First-principles data

harmonic transition-state theory on rev-vdW-DF2 run on reaction Ir(MeCp)* + O* → Ir(cyclo[C(CH2)CHCHCHCH])* + OH* on Ir(100) (remark: this method missed its lab check on barriers) finished: log10 of the forward rate constant in s⁻¹ (200 °C, per site at unit coverages) = 2.9, log10 of the forward rate constant in s⁻¹ (300 °C, per site at unit coverages) = 4.5, log10 of the forward rate constant in s⁻¹ (400 °C, per site at unit coverages) = 5.7
harmonic transition-state theory on optB88-vdW//rev-vdW-DF2 run on the reaction Ru(CH3)Cp(CO)2* → Ru(CH3)Cp(CO)* + CO* on Ru(0001) precovered with 10.1 H per nm², 1.59 nm² cell (remark: the same calculation in rev-vdW-DF2 missed its lab check on clean surfaces' barriers; the search may have missed a lower arrangement of the layer; may be too fast, as any rise to the separated fragments isn't counted) finished: log10 of the forward rate constant in s⁻¹ (200 °C) = 11.5, log10 of the forward rate constant in s⁻¹ (300 °C) = 11.9, log10 of the forward rate constant in s⁻¹ (400 °C) = 12.1, log10 of the reaction probability per collision from the gas (300 °C, if the layer doesn't block it) = 0.0